| formula | symmetry | system | method | computed band gap [eV] |
|---|---|---|---|---|
| scandium gallium oxide (Sc₃GaO) | - | slab cut parallel to the (110) plane, thickness t ≈ 13 Å (ordered-cell indices) | LDA | 0.0 |
| lithium manganese iridium oxide (LiMnIrO₆) | P312, #149 | (112̄0)-oriented surface, t_film = 5.0 Å | HSE | 2.0 |
| Fe-Ir-Rh compound FeIr₂Rh | I4/mmm, #139 | - | r²SCAN | 0.0 |
| nickel gold tin antimonide (NiAuSn₈Sb₁₀) | Cmmm, #65 | - | r²SCAN | 0.0 |
| Mo-Pd compound MoPd₄ | R3̄m, #166 | (101̄1)-oriented surface, t_film = 7.1 Å | HSE03 | 0.0 |
| ruthenium zinc silicide (RuZn₂Si) | P6₃/mmc, #194 | (101̄0)-oriented surface, t_film = 6.9 Å | r²SCAN | 0.0 |
| V-Cr-Mn compound V₄CrMn | P4/mmm, #123 | - | LDA | 0.0 |
| ScRh2Si | I4/mmm | (100) surface, 4.1 Å film | HSE | 0.0 |
| Pd-Cu-Zn compound PdCu₄Zn₅ | P4/mmm, #123 | (110)-oriented surface, t_film = 4.2 Å | HSE | 0.0 |
| Br2 Ca3 Cu2 O4 | I4/mmm, #139 | - | HSE12s | 0.0 |
| scandium rhodium gallium silicide (Sc₃RhGa₃Si₂) | P6̄2m, #189 | (101̄0)-oriented surface, t_film = 22.6 Å | HSE | 0.0 |
| CoTi2Si2 | P4/mbm | (100) surface, 11.8 Å film | HSEsol | 0.0 |